The (110) surface of Co2AgAl3 (space group P4/mmm) (6.0 Å film) was studied in HSE06 hybrid DFT, where its WF equals 4.6 eV.
Within r2SCAN meta-GGA, a (001)-oriented HgPd surface (space group P213, No. 198) (7.8 Å slab) is found to have a surface energy per unit area of 0.8 J/m2.
Within PET-OMAD-S (machine-learned potential), a neutral yttrium vacancy (14-fold site) in ordered Y2AgIn0.5Ga0.5 (space group R-3m, No. 166) (32-atom supercell, elemental reference states) is found to have a defect formation energy of 2.0 eV.
La3As2S (space group Immm, No. 71) was studied in PET-OMat-S (machine-learned potential), where its compression modulus equals 69 GPa.
a (010)-oriented SnHgAg2S3Te surface (space group Cm, No. 8) (8.2 Å slab) was studied in DFT (PBEsol), where its conduction band minimum below the vacuum level equals 4.5 eV.
Neutral interstitial hydrogen in Cu2BaGeS4 (space group P3121, No. 152) (24-atom supercell, elemental reference states) was studied in BEEF-vdW (remark: doubtful: it includes the strain energy of another functional's geometry), where its defect formation energy equals 1.1 eV.
Within r2SCAN meta-GGA, a neutral thallium vacancy in Tl2CaO4 (space group Cmcm, No. 63) (42-atom supercell, elemental reference states) (remark: doubtful) is found to have a defect formation energy of 5.7 eV.
Within HSE06 hybrid DFT, a neutral arsenic interstitial in PtNaRbAs2 (space group C2/c, No. 15) (periodic cell with 30 atoms) is found to have a calculated largest gap near EF of 0.372 eV and a calculated gap between the highest occupied and lowest unoccupied levels of 0.000 eV.